LiTiPb2O6 in R3 was studied in MS-B86bl, where its density of states within about 0.2 eV of the Fermi level equals 0.272 states/eV per atom. Within r2SCAN+SOC, Mo$_{2}$TaB$_{2}$ in P4/mbm, #127 (+2.4% biaxial strain in the (001) plane, other dimensions held) is found to have a density of states within about 0.2 eV of the Fermi level of 0.497 states/eV per atom, an energy relative to the unstrained cell of 29.07 meV/atom and a mean in-plane stress, positive in tension of 15.53 GPa. Within r2SCAN+D3(BJ), Zr$_{2}$SnSe$_{3}$Te$_{2}$S in Cm, #8 is found to have a mean distance from the Sn site to its 6 nearest neighbours of 2.803 Å. Ni2CoGe in F-43m was studied in SevenNet-0 (machine-learned potential), where its volume equals 11.4 Å³/atom.